Computed values

With DFT (r2SCAN), we obtain for Ni5Ge3 (C2/c, no. 15) a volume of 12 Å³ per atom.
Calculations on CrTaSe4 (P2/m, no. 10) with r²SCAN+rVV10 yield a volume of 23 Å³ per atom.
Calculations on YRh2B2C (I4/mmm, no. 139) with DFT (r2SCAN) yield a volume of 12 Å³ per atom.
Calculations on a randomly mixed alloy of Ca0.754Mg0.246S (Fm-3m, no. 225) with DFT (r2SCAN) yield a volume of 22 Å³ per atom.